Computed values

DFT-r2SCAN gives a Ga atom (bonded to 4 O; 3.28 Å from the defect) at interstitial H (charge +1; as a hydroxyl; nearest metals In at 2.6 Å, Zn at 2.7 Å, Zn at 2.7 Å, Zn at 2.7 Å and Ga at 3.3 Å) in a-InGaZnO4 (low density, 5.24 g/cc) (remark: such values missed their lab check; a learned potential made the glass; the sign means little, as η is near 1) a ⁷¹Ga quadrupolar coupling constant C_Q of 7.8 MHz and an electric-field-gradient (EFG) asymmetry η of 0.92.